Computed values

Q: What does TASK give for a near-interface C dangling bond with three Si back-bonds at nitrided SiO$_2$ on polar-face 4H-SiC (1.0 Å into the 4H-SiC from interface 2, the C face, (000-1), of 4H-SiC against nitrided SiO2) (remark: one site in one model; one charge is only metastable; the same calculation in HSE06 failed its lab check)?
A: The E(+1/0) − E$_V$ in terms of the 4H-SiC valence band edge is -0.36 eV.